Calculated properties

V2PdPt5 (Pbam) was studied in r²SCAN, where its average partial charge on vanadium by Bader partitioning equals 1.39 e, its average partial charge on palladium by Bader partitioning equals -0.20 e and its average partial charge on platinum by Bader partitioning equals -0.51 e.
Ag6Ca2La (P6/mmm) was studied in r²SCAN, where its average partial charge on calcium by Bader partitioning equals 1.41 e, its average partial charge on lanthanum by Bader partitioning equals 1.46 e and its average partial charge on silver by Bader partitioning equals -0.71 e.
GaSi3Y3 (Imm2) was studied in r²SCAN, where its average partial charge on yttrium by Bader partitioning equals 1.54 e, its average partial charge on gallium by Bader partitioning equals -0.79 e and its average partial charge on silicon by Bader partitioning equals -1.27 e.
Within r²SCAN, B2Hf2NbRu5 (P4/mbm) is found to have an average partial charge on hafnium by Bader partitioning of 1.74 e, an average partial charge on niobium by Bader partitioning of 1.22 e, an average partial charge on ruthenium by Bader partitioning of -0.80 e and an average partial charge on boron by Bader partitioning of -0.35 e.
beta′-LiNiO4P was studied in r2SCAN+U, where its average partial charge on lithium by Bader partitioning equals 0.91 e, its average partial charge on nickel by Bader partitioning equals 1.42 e, its average partial charge on phosphorus by Bader partitioning equals 3.87 e and its average partial charge on oxygen by Bader partitioning equals -1.55 e.
AsMgMnO6 (P-31c) was studied in r2SCAN+U, where its average partial charge on magnesium by Bader partitioning equals 1.78 e, its average partial charge on manganese by Bader partitioning equals 2.04 e, its average partial charge on arsenic by Bader partitioning equals 2.91 e and its average partial charge on oxygen by Bader partitioning equals -1.12 e.
C13H14BrNO3 (C2) was studied in r2SCAN+rVV10, where its average partial charge on carbon by Bader partitioning equals 0.31 e, its average partial charge on hydrogen by Bader partitioning equals 0.07 e, its average partial charge on oxygen by Bader partitioning equals -1.17 e, its average partial charge on nitrogen by Bader partitioning equals -1.24 e and its average partial charge on bromine by Bader partitioning equals -0.18 e.
Y8Sn5P (I-4) was studied in r²SCAN, where its average partial charge on yttrium by Bader partitioning equals 1.56 e, its average partial charge on tin by Bader partitioning equals -2.09 e and its average partial charge on phosphorus by Bader partitioning equals -2.04 e.
Within r²SCAN, As4Ni4TiZr2 (Pm) is found to have an average partial charge on zirconium by Bader partitioning of 1.58 e, an average partial charge on titanium by Bader partitioning of 1.45 e, an average partial charge on nickel by Bader partitioning of -0.19 e and an average partial charge on arsenic by Bader partitioning of -0.97 e.
Within r²SCAN, CuGe2P3 (Cc) is found to have an average partial charge on copper by Bader partitioning of 0.27 e, an average partial charge on germanium by Bader partitioning of 0.72 e and an average partial charge on phosphorus by Bader partitioning of -0.57 e.
Within r²SCAN, Cd2Na2O6Te (C2/m) is found to have an average partial charge on sodium by Bader partitioning of 0.89 e, an average partial charge on cadmium by Bader partitioning of 1.28 e, an average partial charge on tellurium by Bader partitioning of 3.33 e and an average partial charge on oxygen by Bader partitioning of -1.28 e.
H13LiMg4Os2 (P63/mmc) was studied in r²SCAN, where its average partial charge on lithium by Bader partitioning equals 0.90 e, its average partial charge on magnesium by Bader partitioning equals 1.70 e, its average partial charge on osmium by Bader partitioning equals -0.47 e and its average partial charge on hydrogen by Bader partitioning equals -0.52 e.
Within r²SCAN, La6PdZn (I4/mmm) is found to have an average partial charge on lanthanum by Bader partitioning of 0.48 e, an average partial charge on palladium by Bader partitioning of -1.68 e and an average partial charge on zinc by Bader partitioning of -1.19 e.
Within r²SCAN, Sc3Sn4Y2 (P21/c) is found to have an average partial charge on yttrium by Bader partitioning of 1.59 e, an average partial charge on scandium by Bader partitioning of 1.45 e and an average partial charge on tin by Bader partitioning of -1.88 e.
C18H10CrO5 (P-1) was studied in r2SCAN+rVV10, where its average partial charge on chromium by Bader partitioning equals 1.19 e, its average partial charge on hydrogen by Bader partitioning equals 0.10 e, its average partial charge on carbon by Bader partitioning equals 0.21 e and its average partial charge on oxygen by Bader partitioning equals -1.21 e.
Rb2BiNpO6 (Fm-3m) was studied in r²SCAN, where its average partial charge on rubidium by Bader partitioning equals 0.86 e, its average partial charge on bismuth by Bader partitioning equals 2.04 e, its average partial charge on neptunium by Bader partitioning equals 2.90 e and its average partial charge on oxygen by Bader partitioning equals -1.11 e.
Within r2SCAN+rVV10, CaCuMnTe3 (P21/m) is found to have an average partial charge on calcium by Bader partitioning of 1.45 e, an average partial charge on copper by Bader partitioning of 0.11 e, an average partial charge on manganese by Bader partitioning of 0.99 e and an average partial charge on tellurium by Bader partitioning of -0.85 e.
VW3Mo6 (P21/m) was studied in r²SCAN, where its average partial charge on vanadium by Bader partitioning equals 0.75 e, its average partial charge on tungsten by Bader partitioning equals -0.12 e and its average partial charge on molybdenum by Bader partitioning equals -0.07 e.
Within r²SCAN, Ir2MgZn (C2/m) is found to have an average partial charge on magnesium by Bader partitioning of 1.60 e, an average partial charge on iridium by Bader partitioning of -0.95 e and an average partial charge on zinc by Bader partitioning of 0.31 e.
K2Bi2SnS6 (C2/m) was studied in r2SCAN+rVV10, where its average partial charge on potassium by Bader partitioning equals 0.82 e, its average partial charge on bismuth by Bader partitioning equals 1.37 e, its average partial charge on tin by Bader partitioning equals 1.71 e and its average partial charge on sulfur by Bader partitioning equals -1.02 e.
Within r2SCAN+rVV10, K2S3Sb2Se (P1) is found to have an average partial charge on potassium by Bader partitioning of 0.82 e, an average partial charge on antimony by Bader partitioning of 1.14 e, an average partial charge on selenium by Bader partitioning of -0.89 e and an average partial charge on sulfur by Bader partitioning of -1.01 e.
Sc2ZnAl5 (Pbam) was studied in r²SCAN, where its average partial charge on scandium by Bader partitioning equals 1.29 e, its average partial charge on zinc by Bader partitioning equals -0.81 e and its average partial charge on aluminum by Bader partitioning equals -0.35 e.
Within r2SCAN+U, O12Pu3Rb5 (P-62m) is found to have an average partial charge on rubidium by Bader partitioning of 0.87 e, an average partial charge on plutonium by Bader partitioning of 2.67 e and an average partial charge on oxygen by Bader partitioning of -1.03 e.
FeNi4Rh4 (I4/mmm) was studied in r²SCAN, where its average partial charge on iron by Bader partitioning equals 0.67 e, its average partial charge on nickel by Bader partitioning equals 0.10 e and its average partial charge on rhodium by Bader partitioning equals -0.26 e.